Formula & Space group & Case & Theory & Shortest Rh–Sb bond length, q = +1 [Å] & Distance of the Rh atom from the lattice site, charge +1 [Å] \\
\hline
ordered Ga0.5Al0.5Sb & P-4m2 & substitutional Rh impurity at the Ga site (Rh_Ga), ordered alloy & r2SCAN+rVV10 & 2.55 & 0.10 \\